DFT results

Q: What does PBEsol give for orthorhombic Sc6Cu5Zn (Cmmm)?
A: The elastic-constant Debye temperature T_D is 373.9 K.